Task: estimate the WC result for Cs2TiF6 in P-3m1, #164 (ε_biax = +1.5% in the (0001) plane).
Answer: strain energy per atom 1.526 meV atom⁻¹ and average in-plane normal stress (+ tensile, − compressive) 0.861 GPa

Task: estimate the EDIP (force field) result for 21R-SiC (+0.75% strain applied along the [0001] axis).
Answer: strain energy per atom 0.743 meV atom⁻¹ and σ (uniaxial, tension positive) 3.056 GPa

Q: What does PET-OMat-S+D3(BJ) (machine-learned potential) give for GaAlN2 in Pm, #6 (ε_biax = +1.5% in the (100) plane)?
A: The strain energy per atom is 6.454 meV atom⁻¹ and the average in-plane normal stress (+ tensile, − compressive) is 7.591 GPa.

Task: estimate the GGA-PBE result for Pt2Hg2O7 in Fd-3m (+2% uniaxial strain along [001]).
Answer: strain energy per atom 2.524 meV atom⁻¹ and σ (uniaxial, tension positive) 3.364 GPa

Q: What does EAM (force field) give for TaW3Mo2 in Amm2, #38 (+2.25% shear, axes [100] and [001])?
A: The strain energy per atom is 3.279 meV atom⁻¹ and the tangential stress is 2.902 GPa.

Q: What does SevenNet-l3i5 (machine-learned potential) give for Ba2ZrTiO6 in P4/mmm (-0.8% uniaxial strain along [110])?
A: The strain energy per atom is 0.668 meV atom⁻¹ and the σ (uniaxial, tension positive) is -1.871 GPa.

Q: What does SevenNet-l3i5 (machine-learned potential) give for ZrMoCN in P3m1, #156 (+1.12% shear, axes [11-20] and [1-100])?
A: The strain energy per atom is 0.394 meV atom⁻¹ and the tangential stress is 0.950 GPa.

Q: What does GGA-PBEsol give for cubic SrTiO3 in Pm-3m, #221 (+2.25% shear, axes [110] and [001])?
A: The strain energy per atom is 2.115 meV atom⁻¹ and the tangential stress is 2.566 GPa.

Q: What does PBE+D3(BJ) give for Hf2ZrSe6 in P-3m1 (-3% biaxial strain in the (0001) plane)?
A: The strain energy per atom is 19.06 meV atom⁻¹ and the average in-plane normal stress (+ tensile, − compressive) is -4.162 GPa.

Task: estimate the BLYP+D3(BJ) result for Ga4Se3S in R3m (-1.6% biaxial strain in the (0001) plane).
Answer: strain energy per atom 4.144 meV atom⁻¹ and average in-plane normal stress (+ tensile, − compressive) -1.962 GPa

Q: What does MACE-MPA-0+D3(BJ) (machine-learned potential) give for MoSeTe in P-6m2 (+2.25% uniaxial strain along [1-100])?
A: The strain energy per atom is 4.181 meV atom⁻¹ and the σ (uniaxial, tension positive) is 2.666 GPa.

Q: What does PET-OMAD-S (machine-learned potential) give for Ru2PtNi in P3m1, #156 (ε_biax = -1.5% in the (0001) plane)?
A: The strain energy per atom is 10.51 meV atom⁻¹ and the average in-plane normal stress (+ tensile, − compressive) is -8.831 GPa.

Q: What does PET-OMAD-S (machine-learned potential) give for GeSi2N4 in P21/m (-3% biaxial strain in the (001) plane)?
A: The strain energy per atom is 25.92 meV atom⁻¹ and the average in-plane normal stress (+ tensile, − compressive) is -12.90 GPa.

Q: What does CHGNet 0.3.0 (machine-learned potential) give for Ta5SbAs3 in Cm (+2% biaxial strain in the (001) plane, other dimensions held)?
A: The strain energy per atom is 7.145 meV atom⁻¹ and the average in-plane normal stress (+ tensile, − compressive) is 2.759 GPa.

Task: estimate the PET-MAD-S 1.6 (machine-learned potential) result for Hf2S in P63/mmc, #194 (ε_biax = -0.75% in the (11-20) plane).
Answer: strain energy per atom 1.325 meV atom⁻¹ and average in-plane normal stress (+ tensile, − compressive) -1.455 GPa

Q: What does PET-OMat-S (machine-learned potential) give for RuRhCo6 in Pmm2, #25 (+5.4% shear, axes [010] and [001])?
A: The strain energy per atom is 9.797 meV atom⁻¹ and the tangential stress is 4.794 GPa.

Q: What does PET-MAD-S 1.6 (machine-learned potential) give for hexagonal close-packed Ir (ε_biax = -2% in the (0001) plane)?
A: The strain energy per atom is 21.56 meV atom⁻¹ and the average in-plane normal stress (+ tensile, − compressive) is -12.85 GPa.

Task: estimate the CHGNet 0.3.0 (machine-learned potential) result for In2PAs in Cm, #8 (+1.6% (001) biaxial strain, out-of-plane dimension fixed).
Answer: strain energy per atom 3.960 meV atom⁻¹ and average in-plane normal stress (+ tensile, − compressive) 1.351 GPa

Task: estimate the GGA-PBEsol result for LaTeCl in P4/nmm, #129 (-3.6% [110] uniaxial strain, lateral dimensions fixed).
Answer: strain energy per atom 15.20 meV atom⁻¹ and σ (uniaxial, tension positive) -5.136 GPa

Q: What does GFN1-xTB (tight binding) give for Ga3PAs2 in Cc, #9 (+2.25% (010) biaxial strain, out-of-plane dimension fixed)?
A: The strain energy per atom is 10.13 meV atom⁻¹ and the average in-plane normal stress (+ tensile, − compressive) is 2.923 GPa.

Task: estimate the PET-MAD-S 1.6+D3(BJ) (machine-learned potential) result for GeSiO4 in P321, #150 (+1% strain applied along the [0001] axis).
Answer: strain energy per atom 0.988 meV atom⁻¹ and σ (uniaxial, tension positive) 1.908 GPa

Task: estimate the PET-OMat-S (machine-learned potential) result for Pt6PbSb in P4/mmm, #123 (-0.75% strain applied along the [110] axis).
Answer: strain energy per atom 0.197 meV atom⁻¹ and σ (uniaxial, tension positive) -0.552 GPa

Q: What does GGA-PBEsol give for Cu2O in Pn-3m (+3% uniaxial strain along [110])?
A: The strain energy per atom is 0.361 meV atom⁻¹.

Task: estimate the PET-OMat-S (machine-learned potential) result for GaAlSb2 in P3m1 (-3% biaxial strain in the (11-20) plane).
Answer: strain energy per atom 16.42 meV atom⁻¹ and average in-plane normal stress (+ tensile, − compressive) -2.840 GPa

Q: What does DFT-LDA give for MgHgF4 in Cmmm, #65 (ε_biax = +0.8% in the (100) plane)?
A: The strain energy per atom is 0.960 meV atom⁻¹ and the average in-plane normal stress (+ tensile, − compressive) is 1.901 GPa.

Task: estimate the GFN1-xTB (tight binding) result for MoSSe in P-6m2 (+1% uniaxial strain along [0001]) (remark: doubtful: it relaxed to a cell whose proportions differ from the given one's by over 8%).
Answer: strain energy per atom 0.460 meV atom⁻¹ and σ (uniaxial, tension positive) 0.714 GPa

Task: estimate the GGA-PBE result for BaCaTi2O6 in P4/mmm (+4.5% biaxial strain in the (001) plane) (remark: doubtful: it includes the strain energy of another functional's geometry).
Answer: strain energy per atom 22.38 meV atom⁻¹

Q: What does GGA-PBEsol give for SrHfO3 in P4/mbm (-3% biaxial strain in the (110) plane) (remark: doubtful)?
A: The strain energy per atom is 32.93 meV atom⁻¹.

Task: estimate the GFN1-xTB (tight binding) result for GeSi15 in Amm2 (-2.4% biaxial strain in the (010) plane).
Answer: strain energy per atom 13.85 meV atom⁻¹ and average in-plane normal stress (+ tensile, − compressive) -4.232 GPa

Q: What does MEAM (force field) give for wurtzite AlN in P63mc, #186 (ε_biax = +2.4% in the (11-20) plane)?
A: The strain energy per atom is 12.18 meV atom⁻¹ and the average in-plane normal stress (+ tensile, − compressive) is 7.953 GPa.

Q: What does MACE-MPA-0 (machine-learned potential) give for GeSi6 in R3m, #160 (ε_biax = +1% in the (0001) plane)?
A: The strain energy per atom is 2.424 meV atom⁻¹ and the average in-plane normal stress (+ tensile, − compressive) is 1.833 GPa.

Task: estimate the r²SCAN+D3(BJ)-ATM result for K2S3 in Cmc21 (+3% biaxial strain in the (001) plane, other dimensions held).
Answer: strain energy per atom 7.390 meV atom⁻¹ and average in-plane normal stress (+ tensile, − compressive) 1.373 GPa